{"compound": "hexagonal NaCaLuH6", "space_group": "P-6", "method": "AK13", "theoretical band gap E_g [eV]": 5.00}